DFT results

HSE06 hybrid DFT gives Ir<sub>5</sub>Pt (No. 65) (-1% biaxial strain in the (001) plane) a density of states N(E) averaged over approximately E<sub>F</sub> ± 0.2 eV of 0.799 states/eV per atom, an E<sub>strain</sub> of 5.766 meV per atom and a half-trace of the in-plane stress tensor (compression negative) of -6.782 GPa.